{"formula": "gaseous SbCl3(py)⁺", "case": "doublet, cation of: trichloro(pyridine)antimony", "xc": "ωB97X-D3(BJ)", "min. Sb-Cl distance (centre to ligand) [Å]": 2.271, "longest Sb–Cl distance from the central atom to a ligand [Å]": 2.367, "distance between the antimony and nitrogen atoms [Å]": 2.143, "smallest angle subtended at antimony by two bonded chlorine atoms [deg]": 102, "widest Cl–Sb–Cl angle [deg]": 155, "minimum Cl-Sb-N angle [deg]": 90}